DFT results

When a Ti_{Hf} center in polar orthorhombic hafnium dioxide (Pca2_1, no. 29) (charge -2, spin 1, about C1 symmetry, nucleus: Hf with 7 O at 2.04 to 2.23 Å, 3.88 Å from the atom with the most spin) is calculated with PBEsol on HSE06 geometries (remark: the electron may be partly the host's own), the N↑ − N↓ in the atom's Voronoi cell is 0.008 electrons.